At the r²SCAN on r²SCAN+rVV10 geometries level, a surface Cu atom (bonded to 9 Cu, and to O of the adsorbate; 0.1 Å above the adsorbate-free surface's top heavy atom; one of 2 alike) beside the adsorbed product of the step MoO2Cl2 → MoO2Cl* + Cl* on bare Cu(111) (coverage 1.14 per nm²) (remark: the product may have lower forms) shows a Bader charge of Cu (ground state) of 0.14 e and a Bader charge of Cu (with the core hole, counting its charge) of 0.64 e.
According to one-shot HSE06 on r²SCAN+rVV10 orbitals and geometries, an unsupported MgO(100) film (NaCl structure, Fm-3m, 8 cation layers) ((2×2) surface cell of 35 Å², 4 H2O adsorbed per side) (remark: not checked against measurements; sensitive to the arrangement of H; the k-mesh can miss a band edge) has an electron affinity (from the bulk band edge, mean of both faces) of -0.84 eV.
According to r²SCAN, Sn diffusing interstitially in AlTiN2 in No. 141 (ordered alloy) has a Bader charge of Sn (at the transition state) of -0.13 e, a magnetic moment of Sn (at the transition state) of 0.0 μB, a relaxation volume (at the transition state) of 36.5 Å³, a shortest Sn-N distance (at the transition state) of 2.04 Å, a shortest Sn-Al distance (at the transition state) of 2.24 Å and a shortest Sn-Ti distance (at the transition state) of 2.51 Å.
According to HSE, wurtzite-structure AlN with 4.17% of its cation sites occupied by La (no applied stress, one SQS realization with cell contents Al46La2N48) (remark: not checked against measurements) has a lattice constant a of 3.140 Å and a lattice constant c of 5.024 Å.
According to HSE, the Sb_Al defect in zinc-blende AlP (net charge +2 e) has a distance from Sb to P (the 4 nearest P) of 2.49 Å and a stretching force constant between Sb and P (the 4 nearest P) of 7.7 eV/Å².
At the B3LYP-D4/C-PCM level, the third transition state in the aqueous cleavage of the Si-O bond of Si(OH)2-O in the ring Si(OH)2O(SiH2O) (a cluster model of strained SiO2) by H3PO4 (3 further explicit waters, etchant at 1 mol/L, associative path; at this point: Si-O breaks and 2 H transfers) shows a Si-O distance (bond to the leaving group) of 1.851 Å and a magnitude of the imaginary frequency of 274 cm-1.
According to RPBE//rev-vdW-DF2, Al(acac)Cl2 adsorbed on Al/Ir-terminated IrAl(110) (acac: acetylacetonate) (remark: the same calculation in rev-vdW-DF2 missed its lab check; some starts fell apart, so it may be short-lived) has an adsorption energy (negative if bound) of 0.53 eV and a formation energy (against Al(s), CH4(g), H2O(g), HCl(g) and H2(g)) of 2.77 eV.
According to rev-vdW-DF2, an ordered monolayer of the sulfonic acid C4H10O3S (R-SO3H → RSO3* + ½ H2, R = butyl) on clean Co(0001) (coverage 3.17 molecules nm⁻², 1 per surface cell) (remark: this kind of calculation missed its lab check) has a monolayer thickness (from the uncoated surface's top atom to the molecules', not counting H) of 5.0 Å.
At the HSE06 on r²SCAN geometries level, a Ga atom (bonded to 5 O at 1.84 to 2.24 Å) in a-InGaZnO (In:Ga:Zn = 4:1:1) (defect-free quenched configuration #2) (remark: such values missed their lab check; a learned potential made the glass) shows a quadrupole coupling C_Q of ⁷¹Ga of 17.2 MHz.
According to DD-r²SCAN, H_i-Va_Be in alpha-BeO (ground-state configuration in each charge state) (remark: not checked against measurements) has a relaxation volume (charge 0) of 2.6 Å³, a slope of the formation energy with tensile biaxial strain in the (001) plane (charge 0) of -79 meV/%, a slope of the formation energy with tensile strain under uniaxial stress along [100] (charge 0, minimum over orientations) of -47 meV/% and a slope of the formation energy with tensile strain under uniaxial stress along [100] (charge 0, maximum over orientations) of -22 meV/%.
At the r²SCAN-D4//ωB97X-D3(BJ) level, the process e⁻ + AlH(OH) → AlH⁻ + OH (DEA, gas phase) (remark: not checked against measurements) shows a thermochemical threshold energy at 0 K of 3.83 eV.
According to rev-vdW-DF2//r²SCAN+rVV10, the reaction Ni(OCH3)* + Cl* → Ni vacancy + NiCl(OCH3)(g) at a top Ni atom (originally bonded to 5 Cl) on NiCl2 surface with (10-14) orientation (1.44 nm² surface cell) (remark: not checked against measurements) has a desorption energy of the etch product of 2.80 eV.
According to r²SCAN, an O atom (bonded to 1 In and 2 Ga at 1.86 to 2.11 Å) (the higher in coupling of 2 such) in a-InGaZnO (In:Ga:Zn = 1:4:1) (defect-free quenched configuration #1) (remark: such values missed their lab check; a learned potential made the glass) has a quadrupole coupling C_Q of ¹⁷O of 3.87 MHz and a field-gradient asymmetry η of 0.34.
According to rev-vdW-DF2, an adlayer of RuCp on Ru(10-15) (surface cell area 1.69 nm²) (remark: a forced packing, past saturation) has a work function (4.7 per nm²) of 4.38 eV and a mean Bader charge per adsorbate (4.7 per nm²) of -0.12 e.
At the r²SCAN level, S-substituted SnO2 (P42/mnm, O-site dopant fraction x = 3.12%, N_S = 1.7×10²¹ cm⁻³) (periodic array of neutral dopants, at the undoped r2SCAN lattice, site symmetry m, no spin-orbit coupling) (remark: not checked against measurements; another form is close in energy, and other methods may prefer it; the valence band edge is ill-defined) shows a calculated mean energy of the S p level in the gap (above the valence band edge) of 0.34 eV, a calculated bottom of the S p level in the gap (above the valence band edge) of 0.31 eV, a calculated top of the S p level in the gap (above the valence band edge) of 0.39 eV, a filling of the S p level in the gap of 100 % and a share on S of the S p level in the gap of 46 %.
According to ωB97M-V//ωB97X-D3(BJ), the gas-phase dissociation SnMe3(OAc)⁺ → SnMe2(OAc) + CH3⁺ (remark: not checked against measurements) has a dissociation energy at 0 K of 4.37 eV.
According to PBEsol on r²SCAN+rVV10 geometries, a proton bound to O at the 180° domain wall on (11-20) in R3c LiTaO3 (the Y wall, charge +1, defect at (0.625, 0.875, 0.25) of the non-polar parent's rhombohedral cell, one defect per 81 Å² of wall) (remark: not checked against measurements; the defect changes its form as the wall passes; uncorrected for its images' field, which can attract the wall) has a binding energy to the wall (positive if they attract) of 0.092 eV and a size of its energy difference between the two domains of 0.019 eV.
At the PBEsol + Boltzmann transport with a constant mean free path level, orthorhombic PtSi in No. 62 (structure optimized with r2SCAN, axes chosen so that c > a > b) (remark: not checked against measurements; the lattice has imaginary phonons at 295 K in one or more functionals) shows a transverse orbital magnetoresistance Δρ/ρ (averaged over three axes, with field times mean free path at 100 T nm) of 1.3 %, a transverse orbital magnetoresistance Δρ/ρ (averaged over three axes, with field times mean free path at 1000 T nm) of 33 %, a longitudinal orbital magnetoresistance Δρ/ρ (averaged over three axes, with field times mean free path at 100 T nm) of 0.47 % and a longitudinal orbital magnetoresistance Δρ/ρ (averaged over three axes, with field times mean free path at 1000 T nm) of 9.5 %.
According to harmonic transition-state theory on rev-vdW-DF2, the reaction Al(CH3CH(CH3)O)(N(CH3)2)2* → Al(N(CH3)2)2* + CH3CH(CH3)O* on Al-terminated Al3Ti(110) (remark: this method missed its lab check on barriers) has a log10 of the forward rate constant in s⁻¹ (200 °C) of 6.3, a log10 of the forward rate constant in s⁻¹ (300 °C) of 7.6, a log10 of the forward rate constant in s⁻¹ (400 °C) of 8.4, a log10 of the backward rate constant in s⁻¹ (300 °C, per site at unit coverages) of 6.1 and a log10 of the reaction probability per collision from the gas (300 °C) of 0.0.
According to RPBE on r²SCAN+rVV10 geometries, one Ga atom on free-standing monolayer h-BN with a four-atom hole (one N and its three neighbours) whose 6 rim atoms each carry one H (remark: not checked against measurements) has a barrier to pass through the sheet from where it lands of 1.25 eV.
According to r²SCAN on r²SCAN+rVV10 geometries, a surface Si atom (bonded to 3 Si, and to C of the adsorbate; 1.5 Å below the adsorbate-free surface's top heavy atom) beside reacted AlMe3 (split into C2H7AlO (with OH from the slab, on O) and CH3 (on Si)) on Si(100)-(2×1) with one OH and one H coadsorbed on each dimer in a non-alternating arrangement along the row (at a coverage of 0.85/nm²) (remark: other products may be lower) has a Bader charge of Si (ground state) of 0.86 e and a Bader charge of Si (with the core hole, counting its charge) of -0.67 e.
At the GGA-PBEsol level, migration of the F_O–Va_O pair in β-Ga2O3 in No. 12 (path: the lowest for long-range travel along one line, charge +1) (remark: a rival form or path lies close; not checked against measurements) shows a migration volume (positive if pressure raises the barrier) of 5.4 Å³, a slope of the migration barrier with tensile biaxial strain in the (001) plane of -124 meV/% and a slope of the migration barrier with tensile strain under uniaxial stress along [100] of 101 meV/%.
According to a mean-field microkinetic model on optB88-vdW//rev-vdW-DF2 (worse than guessing on published processes), thermal ALD of NiAl on Al/Ni-terminated NiAl(110) from Ni(tmeda)Cl2, then Al(CH3)3 (doses: 10 Pa for 2 s then 100 Pa for 10 s, with 5 s purges, tmeda: tetramethylethylenediamine) (remark: this model missed its lab check; the model has no sink for the precursor's carbon, so any that stays limits growth; no growth of NiAl, with solid C favoured; that may be false, as this functional puts deposition too far uphill; not yet steady) has a net Al growth per cycle (100 °C) of 0.00 atoms/nm², a net Ni growth per cycle (100 °C) of 0.029 atoms/nm², a net Al growth per cycle (300 °C) of 0.023 atoms/nm² and a net Ni growth per cycle (300 °C) of 0.00 atoms/nm².
At the DD-RSH-CAM level, the B_Te defect in tellurantimony (Sb2Te3) (Wyckoff position 6c, coordinated by 3 Sb at an average distance of 3.00 Å) (remark: a charge may not be stable; a further charge may be stable; this method missed its lab check) shows a highest stable charge of -1 e and a lowest stable charge of -3 e.